Simulation summary

tetragonal perovskite BaO3Ti, +3% (100) biaxial strain, out-of-plane dimension fixed; B3LYP; calculated smallest direct gap: 3.965 eV [experimental value: unstrained BaO3Ti (tetragonal, P4mm): smallest direct gap = 3.13 eV (single crystal, 298 K, from k^2 extrapolation, optical absorption edge)]
CoSn2 (I4/mcm), +3% biaxial strain in the (001) plane, other dimensions held; PET-OMat-S (machine-learned potential); energy relative to the unstrained cell: 21.92 meV/atom; mean in-plane stress, positive in tension: 5.828 GPa